First-principles data

* near-interfacial V_O defect with one N atom added, a-SiO$_{2}$ on a-InGaZnO$_{4}$, 2.2 Å into the amorphous InGaZnO4 from interface 2: TASK (remark: one site in one model; a metastable level in HSE06; the glass itself may hold the carrier; the passivant doesn't stay bonded at the defect; the defect moves or rebonds away from this site; includes a wider rearrangement of the stack; an unsure charge correction; the same calculation in HSE06 missed its lab check) thermodynamic charge-state transition energy (+4/+3) measured from the valence band top of amorphous InGaZnO$_{4}$ 0.76 eV